{"compound": "InGaZnO₄ (amorphous, quench rate = 3 K/ps)", "system": "Zn atom (bonded to 4 O; 3.09 Å from the defect) at interstitial H (charge -1; as H on metal; nearest metals Ga at 1.6 Å, Zn at 2.0 Å, Zn at 2.4 Å, Ga at 3.1 Å and Zn at 3.1 Å)", "method": "r²SCAN", "remark": "such values missed their lab check; a learned potential made the glass; usually not the lowest form at this charge", "⁶⁷Zn C_Q [MHz]": 22.9, "electric field gradient asymmetry parameter": 0.40}